diamond cubic Si (Fd-3m), Pt on Si's site next to Te on Si's site, charge +1, spin 1/2, about Cs symmetry, nucleus: Si with 4 Si at 2.34 to 2.36 Å, 5.92 Å from the atom with the most spin; hybrid DFT (HSE06) (remark: rough, as it's sensitive to the k-mesh; the isotropic part lacks core polarization); Fermi-contact hyperfine coupling a for silicon-29 -9.78 MHz; ²⁹Si anisotropic hyperfine parameter b (with A∥ = a + 2b) -2.22 MHz
β-carborundum, vanadium replacing Si, 3C polytype, charge -1, spin 1, about Td symmetry, nucleus: Si with 4 C at 1.88 to 1.89 Å, 4.35 Å from the atom with the most spin, mean of 6 alike; r2SCAN on HSE06 geometries (remark: the isotropic part lacks core polarization); Fermi-contact hyperfine coupling a for silicon-29 -0.88 MHz; ²⁹Si anisotropic hyperfine parameter b (with A∥ = a + 2b) -0.19 MHz